diamond cubic Si in Fd-3m, Mg on Si's site | HSE (remark: this charge state isn't settled) | minimum Mg–Si interatomic distance in charge state +1: 2.51 angstrom | off-center distance of the Mg dopant, charge state +1: 0.09 angstrom | minimum Mg–Si interatomic distance in charge state 0: 2.48 angstrom | off-center distance of the Mg dopant, charge state 0: 0.12 angstrom | minimum Mg–Si interatomic distance in charge state -1: 2.47 angstrom | off-center distance of the Mg dopant, charge state -1: 0.12 angstrom